DFT results

Task: estimate the PET-OMAD-S (machine-learned potential) result for SiSn in Cm (+4.5% shear strain between [100] and [010]).
Answer: E(ε) − E(0) 4.690 meV per atom and shearing stress 1.230 GPa

Q: What does PET-OMAD-S (machine-learned potential) give for strontium calcium tantalum oxide (SrCaTa2O6) in Imm2, orthorhombic (-1.2% biaxial strain in the (001) plane)?
A: The E(ε) − E(0) is 2.723 meV per atom and the mean in-plane normal stress in the tension-positive convention is -3.024 GPa.

Task: estimate the LDA result for Sn2OF2 in C2/m, monoclinic (+1% biaxial strain in the (001) plane, other dimensions held).
Answer: E(ε) − E(0) 0.943 meV per atom and mean in-plane normal stress in the tension-positive convention 0.904 GPa

Task: estimate the GGA-PBEsol result for Nb2W2As3P5 in Cm, monoclinic (+2% uniaxial strain along [010], other dimensions held).
Answer: E(ε) − E(0) 5.059 meV per atom and longitudinal stress in uniaxial tension (+) or compression (−) 4.975 GPa

Q: What does MACE-MPA-0+D3(BJ) (machine-learned potential) give for SC16 GaAs (-1.5% biaxial strain in the (111) plane)?
A: The E(ε) − E(0) is 3.591 meV per atom and the mean in-plane normal stress in the tension-positive convention is -1.844 GPa.

Q: What does SevenNet-l3i5 (machine-learned potential) give for strontium tantalum niobium oxide (SrTaNb2O6) in Amm2, orthorhombic (-0.8% uniaxial strain along [001])?
A: The E(ε) − E(0) is 0.531 meV per atom and the longitudinal stress in uniaxial tension (+) or compression (−) is -1.626 GPa.

Q: What does PET-OMat-S (machine-learned potential) give for Pt3Pd3GeSi2 in Amm2 (+2.4% biaxial strain in the (001) plane)?
A: The E(ε) − E(0) is 4.473 meV per atom and the mean in-plane normal stress in the tension-positive convention is 1.907 GPa.

Task: estimate the GGA-PBE result for sodium silver bromide (NaAg4Br5) in C2/m, monoclinic (+0.8% biaxial strain in the (001) plane).
Answer: E(ε) − E(0) 0.358 meV per atom and mean in-plane normal stress in the tension-positive convention 0.312 GPa

Task: estimate the GGA-PBE result for BaSrTiZrO6 in F-43m, cubic (-2.4% biaxial strain in the (001) plane).
Answer: E(ε) − E(0) 17.68 meV per atom and mean in-plane normal stress in the tension-positive convention -8.989 GPa

Q: What does SCAN give for GaAlN2 in P4/mmm (+1.6% biaxial strain in the (001) plane)?
A: The E(ε) − E(0) is 5.984 meV per atom and the mean in-plane normal stress in the tension-positive convention is 7.008 GPa.

Task: estimate the GFN1-xTB (tight binding) result for Pb4Te3Se in Pm-3m (+2% uniaxial strain along [110]).
Answer: E(ε) − E(0) 1.905 meV per atom and longitudinal stress in uniaxial tension (+) or compression (−) 1.098 GPa

Q: What does WC give for calcite (CaCO3) (+1.5% shear strain between [1-100] and [0001])?
A: The E(ε) − E(0) is 0.290 meV per atom and the shearing stress is 0.501 GPa.